DFT results

1. bixbyite indium(III) oxide, As replacing O (As_O), overall spin moment 1 μB when the defect charge is +4, 0 μB when it is +3: HISS (remark: it has rearranged away from the named sites; one charge is never the lowest (negative U); such values missed their lab check) photoluminescence linewidth at 0 K for recombination of a conduction-band electron with the defect in charge state +4 0.41 eV
2. first transition state in the aqueous cleavage of the Si-C bond of SiF3-CH2CH2SiH3 (a cluster model of SiC or SiCO) by acid hydrolysis with H3O⁺, 3 further explicit waters, etchant at 1 mol/L, associative path; at this point: Si-O forms: B3LYP-D4/C-PCM Si–C(leaving group) distance 1.849 angstrom, imaginary frequency magnitude 120 cm^-1, Si···O distance for the bond being formed 2.216 angstrom, entering group–reaction centre–leaving group angle 86 degrees
3. bilayer-stepped 4H-SiC(0001), otherwise H-saturated, reaction H(g) + SiH2Cl* → SiH2* + HCl(g) (abstraction by a radical) at a surface C atom at a step's edge, C-H at a neighbouring site, 2.62 nm² periodic surface cell: ωB97M-V//r2SCAN+rVV10 (remark: r2SCAN+rVV10 missed its lab check on barriers) barrier height referenced to the adsorbed state 0.86 eV, ETS relative to separated reactants 0.75 eV, ΔE‡_rev (adsorbed products) 0.68 eV, max(Ej − Ei) over all states i and later states j of the reaction path, including the desorbed state 0.86 eV
4. rhombohedral LaAlO3 in R-3c, Rh on Al's site: DFT-HSE06 (remark: a charge may not be stable; the carriers may be the host's own) most positive stable charge state 3 e